First-principles data

Task: estimate the r²SCAN result for Zr6CON2 in #146.
Answer: worst-axis resistivity scaling figure of merit ρ_0 × λ 26.2 ×10⁻¹⁶ Ω m²

Q: What does r²SCAN give for La2MgAu4Ga3 in #115?
A: The worst-axis resistivity scaling figure of merit ρ_0 × λ is 27.7 ×10⁻¹⁶ Ω m².

Q: What does r²SCAN give for Sr2RhPt3Ga4 in #115?
A: The worst-axis resistivity scaling figure of merit ρ_0 × λ is 31.0 ×10⁻¹⁶ Ω m².

Q: What does r²SCAN give for IrInGe in #62?
A: The worst-axis resistivity scaling figure of merit ρ_0 × λ is 17.2 ×10⁻¹⁶ Ω m².